First-principles data

Q: What does r2SCAN give for a substitutional Cl impurity at the Se site in Zr3Ti3CoSe2 (P-62m) (x_Cl = 8.33%)?
A: The lattice parameter along the a axis is 7.155 angstrom, the lattice constant c is 3.497 angstrom, the avg. dopant–NN distance (9 neighbors) is 2.782 angstrom and the relative change in volume per atom is -0.316 %.

Q: What does r2SCAN give for MgCoNi2C (P4/mmm)?
A: The lattice parameter along the a axis is 3.807 angstrom and the lattice constant c is 3.682 angstrom.

Task: estimate the r2SCAN result for germanium(IV) oxide (I-4).
Answer: lattice parameter along the a axis 9.017 angstrom and lattice constant c 5.051 angstrom

Task: estimate the r2SCAN result for LaZnPS (R-3m).
Answer: lattice parameter along the a axis 4.348 angstrom and lattice constant c 34.23 angstrom